Calculated properties

We ran HSE06 on NaLaPt2O6 (P2_1/m) (wavelength: 288) and found that its HSE06 refractive index at 288 nm is 2.91 and its birefringence Δn (λ = 288 nm, HSE06 bands) is 0.498.